First-principles data

Within r²SCAN, Ag(OH)F (space group #19) is found to have an Ag 4d PDOS per atom integrated over occupied states of 9.4, a silver 4d band centre (filled states only, valence band top at zero) of -2.96 eV, an O 2p PDOS per atom integrated over occupied states of 5.0, an oxygen 2p band centre (filled states only, valence band top at zero) of -4.46 eV, a H 1s PDOS per atom integrated over occupied states of 0.3 and a hydrogen 1s band centre (filled states only, valence band top at zero) of -6.88 eV.
Within r²SCAN, Ca2AuZn (space group #11) is found to have a 46 component of the elastic stiffness tensor in Voigt notation of -1.2 GPa.
Within r²SCAN, Sc2PtAl3 (space group #166) is found to have an absorption cross section per unit volume of a small sphere in water from 400 to 700 nm of 23 μm²/μm³ and an absorption cross section per unit volume of a small sphere in water from 700 to 1350 nm of 5.6 μm²/μm³.
CuPO3 (space group #148) was studied in r²SCAN, where its average Bader volume of Cu equals 16.4 Å³, its average Bader volume of P equals 2.9 Å³ and its average Bader volume of O equals 16.5 Å³.
Within r²SCAN, Na6RuF12 (space group #2) is found to have an electron effective mass m_e* at 16° to [1−11] of 37 m_0.
Within r²SCAN+rVV10, NH4Sn(HPO4)F (space group Pnma) is found to have a N 2p PDOS per atom integrated over occupied states of 4.2, a nitrogen 2p band centre (filled states only, valence band top at zero) of -7.91 eV, a H 1s PDOS per atom integrated over occupied states of 0.4, a hydrogen 1s band centre (filled states only, valence band top at zero) of -7.98 eV, a Sn 5s PDOS per atom integrated over occupied states of 1.6 and a tin 5s band centre (filled states only, valence band top at zero) of -3.48 eV.
Within r²SCAN, Ca3Al2Sn4 (space group #12) is found to have a 11 component of the elastic stiffness tensor in Voigt notation of 55.2 GPa, a 12 component of the elastic stiffness tensor in Voigt notation of 44.4 GPa, a 13 component of the elastic stiffness tensor in Voigt notation of 22.4 GPa, a 22 component of the elastic stiffness tensor in Voigt notation of 91.6 GPa, a 23 component of the elastic stiffness tensor in Voigt notation of 22.1 GPa and a 33 component of the elastic stiffness tensor in Voigt notation of 84.1 GPa.
Within r²SCAN+rVV10, Pr2BC (space group #12) is found to have a 44 component of the elastic stiffness tensor in Voigt notation of 33.3 GPa, a 55 component of the elastic stiffness tensor in Voigt notation of 18.1 GPa, a 66 component of the elastic stiffness tensor in Voigt notation of 6.8 GPa, a 15 component of the elastic stiffness tensor in Voigt notation of -4.3 GPa, a 25 component of the elastic stiffness tensor in Voigt notation of -1.8 GPa and a 35 component of the elastic stiffness tensor in Voigt notation of 11.4 GPa.
Within r²SCAN, Ba6Ga3O (space group #4) is found to have a minimum Ba–O interatomic distance of 2.45 Å, a shortest Ga–Ga distance of 2.45 Å and a minimum Ba–Ga interatomic distance of 3.32 Å.
Within r²SCAN, Mg3Pd2Sn (space group #65) is found to have an ε_2^inter(0.5 eV) of 29, an ε_2^inter(0.75 eV) of 38, an ε_2^inter(1 eV) of 42, an ε_2^inter(1.25 eV) of 24, an ε_2^inter(1.5 eV) of 26 and an ε_2^inter(2 eV) of 22.
Within r²SCAN, Zr2Fe3Ni4 (space group #12) is found to have a Zr 4d PDOS at E_F (states/eV/Zr atom) of 0.59, a Fe 3d PDOS at E_F (states/eV/Fe atom) of 0.75 and a Ni 3d PDOS at E_F (states/eV/Ni atom) of 0.51.
Within r²SCAN, Hf2Ru5GaSi2 (space group #127) is found to have a minimum Ru–Si interatomic distance of 2.33 Å, a minimum Ru–Ga interatomic distance of 2.63 Å and a minimum Hf–Si interatomic distance of 2.71 Å.